First-principles data

rhombohedral barium metatitanate (R3m, no. 160), point defect Pt_Ti by HSE06 → lowest thermodynamically stable charge state -2 e
H₂O₂* decomposition to 2 OH* on the (110) surface of molybdenum already carrying 2.3 cyclopentadienyl (Cp) groups per square nanometer, 1.75 nm² cell by optB88-vdW//rev-vdW-DF2 (remark: the same calculation in rev-vdW-DF2 missed its lab check on clean surfaces' barriers; no saddle, as the path falls straight to the products; a reactant or product has no intact minimum) → height of the proposed path's energy maximum above the individually adsorbed products 5.20 eV, apparent activation energy along the proposed path, relative to the reactant in the gas phase -0.91 eV
bare a-HfO₂ modified by 2:1 F-for-O replacement (2.5/nm²), recoil ejection of HfF from the surface, kick along the outward normal to the group HfF as a whole with ligands that it shared with its neighbours, which has 3 Hf-O, 3 Hf-F and 1 F-Hf bonds to the surface and whose Hf lies 2.83 Å below the highest atom, 1.19 nm² cell at 0 K, one trajectory after a recoil of 17.96 eV, the departing fragment being the kicked atoms with any ligands that hung on them, less any that have broken away by r2SCAN molecular dynamics (remark: may be off, as the trajectory didn't conserve energy well; a learned potential made the glass) → kinetic energy of the departing fragment along the surface normal at t = 14.07 fs 14.93 eV, kinetic energy of the departing fragment along the surface normal at t = 26.33 fs 11.26 eV, kinetic energy of the departing fragment along the surface normal at t = 42.69 fs 7.79 eV, kinetic energy of the departing fragment along the surface normal at t = 63.1 fs 5.41 eV, kinetic energy of the departing fragment along the surface normal at t = 87.46 fs 3.99 eV, kinetic energy of the departing fragment along the surface normal at t = 115.94 fs 2.20 eV
(101) facet of SiO₂ in the α-cristobalite phase capped with 4.9 Cl per nm², C atom (in CH3; bonded to 3 H, and to Si of the surface) of reacted GaMe3 (split into C2H6ClGa (with Cl from the slab, with no bond to the surface) and CH3 (on Si)), coverage 0.61 per nm² by r2SCAN ΔSCF on r2SCAN+rVV10 geometries (remark: its lab check passed, but had no case like this; other products may be lower) → BE(C 1s) relative to E_vac of the surface prior to adsorption (single-line experimental calibration) 289.63 eV
a-In–Ga–Zn–O with cation ratio In:Ga:Zn = 1:2:1, Ga atom (neighbours O at 1.91, 1.92, 1.94 and 2.02 Å; H at 1.60 Å; nearest metal Ga at 2.93 Å; 1.6 Å from the defect) at an O vacancy holding one H (charge -1; as H on metal; the missing O was bonded to 1 In and 2 Ga; nearest metals Ga at 1.7 Å, Ga at 2.1 Å, Ga at 2.5 Å, In at 3.2 Å and In at 3.4 Å) by HSE06 on r2SCAN geometries (remark: such values missed their lab check; a learned potential made the glass; metals trap two of the electrons, and in HSE06 such forms are almost never as stable as charge +1; includes a lasting rearrangement of the glass) → quadrupole interaction constant C_Q of the ⁷¹Ga nucleus 8.1 MHz, asymmetry parameter of the nuclear quadrupole interaction 0.84
hydrogen interstitial (H_i) in amorphous In-Mg oxide with In:Mg = 5:1, 145-atom sample no. 1 by r2SCAN + transition-state theory (remark: a learned potential made the glass; the activation energy is too high, to judge by measurements on In-Ga-Zn oxides) → diffusion activation energy of the defect (charge state +1, 100–400 °C) 1.28 eV, log10 of the Arrhenius prefactor of the diffusivity in cm²/s for charge +1 between 100 and 400 °C -2.5
elementary reaction SiH₂I₂* → SiHI₂* + H* on the Si-terminated (111) surface of C54-phase TiSi₂ at a preadsorbed F coverage of 15.4 nm⁻², 1.36 nm² cell by harmonic transition-state theory on rev-vdW-DF2 (remark: this method missed its lab check on clean surfaces' barriers; the surface itself rearranges; the layer rearranges into a lower form than its reference; the layer has a lower arrangement that the search missed; counts from the reactant's rearranged layer; the top may be too high, as its layer is in a higher form than the reactant's; may include a further rebuilding of the surface) → log10(kf/s⁻¹) at 200 °C 0.7, log10(kf/s⁻¹) at 300 °C 2.8, log10(kf/s⁻¹) at 400 °C 4.4
reaction Co(acac)3(g) + 2 SiH3CH3(g) → CoSi2(s) + 11/5 CH2CCCCH2(g) + 6 CO(g) + 121/10 H2(g), acac: acetylacetonate by ωB97M-V with measured sublimation enthalpies and rev-vdW-DF2's formation energy of the solid (remark: this method missed its lab check) → heat of reaction at 298 K (ΔH) 15.30 eV
short-circuited TiN(111)/Hf₀.₅Zr₀.₅O₂(001)/TiN(111) capacitor with a polar Pca2_1 film and Ti-terminated electrodes, 8 cation planes thick, ordered alloy, rock-salt TiN strained to fit the film, abrupt single-domain model, polarization counted from cubic fluorite, with Al in place of the metal of the electrode's first plane at its top interface, at the bottom electrode by RPBE on r2SCAN+rVV10 geometries (remark: the same calculation in r2SCAN+rVV10 missed its lab check; electrons in the film probably pin an interface's barrier; includes any change in the interface's bonding) → n-type Schottky barrier for P away from the electrode relative to P toward it 0.56 eV
amorphous In-Zn-O with In:Zn = 1:2, O atom (bonded to 1 In and 3 Zn; 3.54 Å from the defect) at interstitial H (charge +1; as a hydroxyl; nearest metals Zn at 2.4 Å, Zn at 2.5 Å, Zn at 2.6 Å, Zn at 2.7 Å and In at 2.7 Å) by r²SCAN (remark: not checked against measurements; a learned potential made the glass; without the cell's charged background, about 0.2 eV higher per unit of positive charge; with the core hole its sign may differ) → initial-state ΔBE(O 1s) vs. the O mean in the defect-free film 0.05 eV, initial-state contribution to the O 1s binding energy shift, referenced to the same atom with no defect present 0.00 eV
β-gallium sesquioxide, point defect Mg_Ga, charge -1, at a 6-fold site of Ga, Cs symmetry by r²SCAN → average Mg–O bond length over 3 bonds to the defect Mg 2.010 Å, net spin magnetic moment 0 Bohr magnetons
gas-phase reaction MoCp2 + SiF(OH)(OSiH3)2 → MoH(OSiF(OSiH3)2)Cp2, second reactant: a molecular model of a silanol beside a fluoride; surface modeled: silica by transition-state theory with Eckart tunneling on r2SCAN-D4//ωB97X-D3(BJ) (remark: not checked against measurements; needs a change of spin, so may be far slower; another path, which needs no crossing of spins, may set the rate) → singlet-channel log₁₀[k∞(100 °C)/(cm³ molecule⁻¹ s⁻¹)] -18.5, singlet-channel log₁₀[k∞(200 °C)/(cm³ molecule⁻¹ s⁻¹)] -18.3, singlet-channel log₁₀[k∞(300 °C)/(cm³ molecule⁻¹ s⁻¹)] -18.1, singlet-channel log₁₀[k∞(400 °C)/(cm³ molecule⁻¹ s⁻¹)] -18.0
Al segregated to the coincidence interface between Ru(0001) and TiN(001), one solute atom per 1.01 nm², matched at 16:11 surface cells, rotated by 4.3°, TiN strained by 3.1% and -0.2% by r²SCAN (remark: not checked against measurements; an idealized interface, with no sites tried inside the TiN) → solute free-surface segregation energy, Ru fracture surface vs bulk Ru substitutional site (negative if favourable) -1.07 eV
Al-vacancy defect near the interface of an amorphous Al₂O₃ film on amorphous InGaZnO₄, 1.8 Å into the amorphous Al2O3 from interface 1 by HSE06 (remark: one site in one model; includes a wider rearrangement of the stack; this method missed its lab check) → ε(-1/-3) − E_VBM, a-InGaZnO₄ 1.30 eV
the reaction Cu(Me-amd)* + H* → Cu* + HMe-amd* on Al/Cu-terminated η2-CuAl(001) (axes b < c < a), HMe-amd: N,N'-dimethylacetamidine, Me-amd: N,N'-dimethylacetamidinate by RPBE//rev-vdW-DF2 (remark: this method puts whole depositions too far uphill) → ΔE_rxn (species adsorbed separately) 0.16 eV
a-InGaZnO₄ at a low density of 5.24 g/cm³, O atom (bonded to 2 Ga and 1 Zn; 3.08 Å from the defect) at an O vacancy with one H 2.5 Å away (charge -1; as H on metal; the missing O was bonded to 2 In and 2 Zn; the metals nearest to the vacant site are In at 1.7 Å, Zn at 1.8 Å, In at 2.1 Å, Zn at 2.3 Å and Ga at 3.4 Å) by r²SCAN (remark: such values missed their lab check; a learned potential made the glass; it may ionize in a larger cell; metals trap two of the electrons, and in HSE06 such forms are almost never as stable as charge +1) → ¹⁷O QCC (C_Q) 5.23 MHz, asymmetry parameter of the nuclear quadrupole interaction 0.83
Si–Br bond-breaking reaction of Si(SiH₃)₃–Br, a cluster model for Si following halogen-based etching, with OH⁻(aq), 6 further explicit waters, etchant at 1 mol/L, direct path with no adduct by ωB97M-V/SMD//B3LYP-D4 (remark: this method missed its lab check; rough, as its top isn't a saddle) → overall free-energy barrier ΔG‡ (25 °C, largest climb from the reactants or any earlier minimum) 29.8 kJ mol⁻¹, log10 k (Eyring, per bond, k in s⁻¹, 25 °C, 1 M etchant) 7.6, log k2 (Eyring, per bond, k2 in M⁻¹ s⁻¹, 25 °C, infinite dilution) 7.6
bare (110)-oriented tantalum surface, C atom (bonded to H and 2 C, and to Ta of the surface; one of 2 alike) of intact adsorbed HfCp(NMe2)3, coverage 0.81 per nm² by r2SCAN ΔSCF on r2SCAN+rVV10 geometries (remark: not checked against measurements; partly dissociated, with a bond stretched by over 18%) → core-level C 1s binding-energy shift (relative to C bonded to H, 2 C and Hf in gaseous HfCp(NMe2)3, after adding the adsorbate-free surface's work function) -0.40 eV, initial-state part of the C 1s shift (relative to C bonded to H, 2 C and Hf in gaseous HfCp(NMe2)3, after adding the adsorbate-free surface's work function) 2.29 eV, final-state (screening) part of the C 1s shift (relative to C bonded to H, 2 C and Hf in gaseous HfCp(NMe2)3, after adding the adsorbate-free surface's work function) -2.69 eV
amorphous In-Zn-O with In:Zn = 5:1, O atom (bonded to 4 In; 3.60 Å from the defect) at an O vacancy (charge 0; the missing O was bonded to 3 In and 1 Zn; nearest metals In at 2.0 Å, In at 2.2 Å, In at 2.5 Å, Zn at 3.3 Å and In at 3.5 Å) by LAK on r2SCAN geometries (remark: such values missed their lab check; a learned potential made the glass; it may ionize in a larger cell) → ¹⁷O QCC (C_Q) 1.85 MHz
amorphous Ga-Zn oxide (Ga:Zn = 5:1), Ga atom (bonded to 5 O at 1.89 to 2.09 Å), defect-free, quenched sample 8 by LAK on r2SCAN geometries (remark: such values missed their lab check; a learned potential made the glass) → quadrupole interaction constant C_Q of the ⁷¹Ga nucleus -7.3 MHz
N diffusion within the Σ5 symmetric tilt grain boundary with (210) boundary plane and [001] tilt axis in fcc Au by RPBE (remark: the same calculation in r2SCAN missed its lab check; may depend on the cell's width) → diffusion activation energy along [1-20], including any defect formation 0.47 eV, minimum activation energy over directions, referenced to bulk diffusion -0.19 eV, ΔQ + E_seg for the direction of lowest activation energy, with ΔQ = Qgb − Q_bulk -0.71 eV
fluorinated (110)-oriented rutile SnO₂ with a surface fluorine concentration of 9.3 atoms nm⁻², reaction Sn* + 4 F* + 3 HCOOH(g) → Sn vacancy + SnF(HCOO)3(g) + 3 HF(g) at a top Sn atom (originally bonded to 5 O and 1 F), 1.29 nm² cell by ωB97M-V//r2SCAN+rVV10 (remark: r2SCAN+rVV10 missed its lab check on which materials etch; sensitive to the slab's thickness) → energy of the overall reaction per atom removed 5.49 eV
hexagonal lanthanum sesquioxide, point defect Mn_La, charge +2, spin 1, about C3v symmetry, nucleus: O with 6 La at 2.46 to 2.86 Å, 5.83 Å from the atom with the most spin, mean of 3 alike by r2SCAN on HSE06 geometries → CQ(¹⁷O) 0.66 MHz, atomic spin population (Voronoi partitioning) 0.003 electrons
Ni_i in amorphous La₂O₃, charge +2, mean over cells' lowest sites by r²SCAN (remark: a learned potential made the glass) → Bader charge of Ni 1.05 e, net magnetic moment (spin) 1.3 Bohr magnetons
the aqueous equilibrium [Sn(H2O)5]²⁺ + C10H12N2O8⁴⁻ ⇌ [Sn(C10H12N2O8)]²⁻ + 5 H2O, ligand, in any protonation state: ethylenediaminetetraacetate by ωB97M-V/SMD//B3LYP-D4 with no outer waters (remark: this method missed its lab check; the method's mean absolute error on like measurements is 9.3 log units) → base-10 logarithm of the binding constant K at 25 °C 46.3, standard molar Gibbs energy of reaction at 25 °C -264.1 kJ mol⁻¹
aluminium nitride (AlN), Nᵢ-Sc_Al, charge 0, spin 1/2, about Cs symmetry, nucleus: Sc with 6 N at 2.03 to 2.78 Å, part of the defect, 2.08 Å from the atom with the most spin by DD-PBE0 on HSE06 geometries (remark: not checked against measurements; the sign means little, as η is near 1) → e²qQ/h of ⁴⁵Sc -25.7 MHz
a-In–Ga–Zn–O with cation ratio In:Ga:Zn = 4:1:1, O atom (neighbours In at 2.09 Å (which has 5 O), In at 2.10 Å (5 O), In at 2.13 Å (5 O), In at 2.26 Å (5 O); 2.72 Å from the defect) at an O vacancy (charge 0; the missing O was bonded to 3 In and 2 Zn; nearest metals In at 1.5 Å, In at 2.3 Å, In at 2.4 Å, Zn at 2.4 Å and Zn at 2.5 Å), 1 eV broadening, energy scale calibrated to ZnO's measured peak by LAK with a full core hole on r2SCAN geometries (remark: such values missed their lab check; a learned potential made the glass) → O K-edge onset energy (σ = 0.25 Mb) 531.84 eV, center of mass of the O K-edge XAS spectrum between 528 and 548 eV 538.43 eV, O K-edge XAS peak position (1st of 3 peaks) 533.2 eV, O K-edge XAS peak position (peak 2 of 3) 539.4 eV, E_peak (O K-edge absorption, peak 3 of 3) 546.5 eV
β-Si₃N₄(0001) termination carrying 6.0 NH₂ + 6.0 NH per nm², N atom (in C4H12N2Si; bonded to 2 C and Si; accepting an H bond from N; one of 2 alike) of the adsorbed product of the step N-SiH(NMe2)2* + H → N-Si(NMe2)2* + H2 (earlier: SiH(NMe2)3 binds at N-H and loses NMe2 as HNMe2), coverage 0.67 per nm² by r2SCAN on r2SCAN+rVV10 geometries (remark: the product may have lower forms) → ground-state QTAIM charge of N -1.56 e, Bader atomic charge q(N) in the core-hole final state, hole charge counted -1.35 e, Bader electrons gained by the adsorbate upon core-hole creation (overestimates the charge transfer) 0.15, range of initial-state N 1s core-level shifts among like atoms (max − min) 0.06 eV
reaction Rh(MeCp)(chd)* → Rh(MeCp)* + chd* on Rh(111) precovered with 7.6 O per nm², 1.57 nm² cell, chd: 1,3-cyclohexadiene by harmonic transition-state theory on optB88-vdW//rev-vdW-DF2 (remark: the same calculation in rev-vdW-DF2 missed its lab check on clean surfaces' barriers; includes a transfer of charge that depends on the cell, and is probably overstated; the layer has a lower arrangement that the search missed; the search may have missed a lower arrangement of the layer; DFT didn't follow the whole path; may be too fast, as any rise to the separated fragments isn't counted) → log10(kf/s⁻¹) at 200 °C 4.6, log10(kf/s⁻¹) at 300 °C 5.8, log10(kf/s⁻¹) at 400 °C 6.7
O vacancy near the interface of La-doped HfO₂/SiO₂ on Si(001), 0.3 Å into the amorphous SiO2 from interface 3, the second interface of SiO2 with HfO2, total charge 0, reaction: the O vacancy + H2 → 2 H on its cations by r2SCAN+rVV10 (remark: one path at one site in one model; not checked against measurements) → EIS − E(site⁰) − E(H₂, gas) -0.08 eV, transition-state energy relative to the isolated neutral site and gas-phase H₂ 0.05 eV, final-state energy on the reaction path, measured from the unreacted neutral site and isolated H₂ -1.18 eV
inward diffusion of C at the ferromagnetic Ni(111) surface, 2.1 C atoms/nm², from its most stable site on the surface to that up to 2.15 Å deep by RPBE on rescaled rev-vdW-DF2 geometries (remark: the same calculation in rev-vdW-DF2 missed its lab check) → ZPE-uncorrected overall barrier 0.67 eV
Sr-doped m-HfO₂ (space group P21/c), 3.12 cat.% Sr, with 1.56% compensating and 1.56% uncompensated vacancies on the O sites, stress-free, one quasi-random Hf31SrO62 cell by PBEsol (remark: not checked against measurements) → energy relative to the polar orthorhombic Pca2_1 phase -42.3 meV per formula unit